1. α-Al2O3, C(O)–Si(Al), charge +2, spin 1/2, about C1 symmetry, nucleus: O with 3 Al at 1.88 to 2.00 Å and 1 Si at 1.92 Å, 2.75 Å from the atom with the most spin: PBEsol on HSE06 geometries ¹⁷O isotropic hyperfine coupling constant -9.49 MHz, anisotropic part b of the ¹⁷O hyperfine interaction (A∥ = a_iso + 2b) -3.59 MHz, ¹⁷O NQCC 2.92 MHz, ∫(ρ↑ − ρ↓) dV over the atom's Voronoi cell 0.021 electrons
2. monoclinic ZrO2 (space group P21/c), Si on Zr's site next to interstitial H, charge 0, spin 1/2, about C1 symmetry, nucleus: O with 1 Si at 1.66 Å and 2 Zr at 2.15 to 2.20 Å, 1.66 Å from the atom with the most spin: HSE06 (remark: this charge is never the stable one) ¹⁷O isotropic hyperfine coupling constant -56.0 MHz, anisotropic part b of the ¹⁷O hyperfine interaction (A∥ = a_iso + 2b) -13.0 MHz, ¹⁷O NQCC -2.89 MHz, EFG asymmetry parameter η 0.60, ∫(ρ↑ − ρ↓) dV over the atom's Voronoi cell 0.075 electrons, s-projected spin magnetization within the atom's PAW sphere 0.007 electrons
3. monoclinic HfO2 (space group No. 14), S(O)–Ta(Hf), charge 0, spin 1/2, on the O site with 3 Hf at a mean 2.08 Å, about C1 symmetry, nucleus: O with 1 Ta at 2.11 Å and 3 Hf at 2.14 to 2.25 Å, 2.11 Å from the atom with the most spin: HSE06 ¹⁷O isotropic hyperfine coupling constant -0.98 MHz, anisotropic part b of the ¹⁷O hyperfine interaction (A∥ = a_iso + 2b) -6.64 MHz, ∫(ρ↑ − ρ↓) dV over the atom's Voronoi cell 0.057 electrons, integrated p spin density inside the atomic PAW sphere 0.019 electrons
4. MgO (space group Fm-3m), N on O's site next to N on O's site, charge +2, spin 1, about D2h symmetry, nucleus: O with 6 Mg at 1.91 to 2.17 Å, 3.17 Å from the atom with the most spin, mean of 4 alike: r2SCAN on HSE06 geometries (remark: in a test radical the isotropic part was over 25% off the all-electron value) ¹⁷O isotropic hyperfine coupling constant -1.51 MHz, anisotropic part b of the ¹⁷O hyperfine interaction (A∥ = a_iso + 2b) -0.94 MHz
5. rutile SnO2 (space group No. 136), Ni(Sn) defect, charge +1, spin 1/2, about C2v symmetry, nucleus: O with 1 Ni at 1.93 Å and 2 Sn at 2.30 Å, with the most spin: HSE06 ¹⁷O isotropic hyperfine coupling constant -60.4 MHz, anisotropic part b of the ¹⁷O hyperfine interaction (A∥ = a_iso + 2b) -132 MHz, ¹⁷O NQCC -12.1 MHz, EFG asymmetry parameter η 0.58, ∫(ρ↑ − ρ↓) dV over the atom's Voronoi cell 0.916 electrons, s-projected spin magnetization within the atom's PAW sphere 0.014 electrons
6. β-Ga2O3 (space group C2/m), Ag on Ga's site, charge +1, spin 1/2, on the Ga site with 6 O at a mean 2.00 Å, about C1 symmetry, nucleus: O with 2 Ga at 1.85 to 1.95 Å and 1 Ag at 2.15 Å, with the most spin: r2SCAN on HSE06 geometries (remark: in a test radical the isotropic part was over 25% off the all-electron value) ¹⁷O isotropic hyperfine coupling constant -77.3 MHz, anisotropic part b of the ¹⁷O hyperfine interaction (A∥ = a_iso + 2b) -50.9 MHz
7. alpha-quartz SiO2 (space group No. 154), C(Si)–Zr(Si), charge +1, spin 1/2, about C1 symmetry, nucleus: O with 1 C at 1.30 Å and 1 Si at 1.69 Å, 2.74 Å from the atom with the most spin: PBEsol on HSE06 geometries ¹⁷O isotropic hyperfine coupling constant -9.10 MHz, anisotropic part b of the ¹⁷O hyperfine interaction (A∥ = a_iso + 2b) -2.85 MHz, ¹⁷O NQCC -8.33 MHz, ∫(ρ↑ − ρ↓) dV over the atom's Voronoi cell 0.017 electrons